First-principles data

When PbCsIO6 [P312] is calculated with r2SCAN+rVV10, the incompressibility is 49 GPa.
We ran r²SCAN on Nb2EuSrO6 [Fm-3m] and found that its incompressibility is 192 GPa.
We ran r2SCAN+rVV10 on TlHgSi7As [P3m1] and found that its incompressibility is 45 GPa.
We ran PBE on VNiSe [Pnma] and found that its incompressibility is 115 GPa.
When inverse perovskite InLu3N is calculated with r²SCAN, the incompressibility is 104 GPa.
We ran PBE on Ta2CaB6 [P6/mmm] and found that its incompressibility is 241 GPa.
When Ga2NiZr6 [P-62m] is calculated with r²SCAN, the incompressibility is 114 GPa.
We ran r²SCAN on CrVTiB2 [P4_2/mnm] and found that its incompressibility is 258 GPa.
We ran r²SCAN on GdHS [P-6m2] and found that its incompressibility is 94 GPa.
When Ir3CaSr2 [P6_3/mmc] is calculated with r²SCAN, the incompressibility is 90 GPa.
When PdGeS [Pmn2_1] is calculated with r2SCAN+rVV10, the incompressibility is 122 GPa.
We ran r2SCAN+rVV10 on nitrogen dioxide [P1] (NM calculation) and found that its incompressibility is 13 GPa. In the lab, NO2 (ionic nitrosonium nitrate, orthorhombic, Pna21) shows a bulk modulus of 42.3 GPa (298 K, Vinet fit, extrapolated to zero pressure, X-ray diffraction compression).